Simulation summary

Formula	Case	Functional	Remark	Final-state energy with the by-product desorbed, referenced to the isolated reactants (best site found) [eV]
hydroxylated monoclinic ZrO2(001), with 7.5 bridging OH per nm²	reaction O-H* + SiH3(NiPr2) → O-SiH3* + HNiPr2 (first ligand exchange), 1.07 nm² cell	rev-vdW-DF2//r²SCAN+rVV10	not checked against measurements	-0.87